Ti₃HfO (space group Pm3̄m) was studied in DFT (PBEsol), where its magnetization M equals 0.00 Bohr magnetons per atom.

Ga₃Y (space group Pm3̄m) was studied in DFT-LDA, where its magnetization M equals 0.00 Bohr magnetons per atom.

BeB₁₂N₂ (space group R3̄m) was studied in r2SCAN+rVV10, where its magnetization M equals 0.00 Bohr magnetons per atom.

Within r2SCAN meta-GGA, Ga₃Nb₆N₂ (space group P6₃/mcm) is found to have a magnetization M of 0.00 Bohr magnetons per atom.

Within r2SCAN+rVV10, rock salt ScAs (space group Fm3̄m) is found to have a magnetization M of 0.00 Bohr magnetons per atom.

BiCo₂Sc₅ (space group P4/mmm) was studied in r2SCAN+rVV10, where its magnetization M equals 0.38 Bohr magnetons per atom.

GaBiGe₆O₁₆ (space group P1̄) was studied in r2SCAN meta-GGA, where its magnetization M equals 0.00 Bohr magnetons per atom.

Within r2SCAN meta-GGA, full-Heusler InHfRh₂ (remark: the magnetic order is undecided) is found to have a magnetization M of 0.12 Bohr magnetons per atom.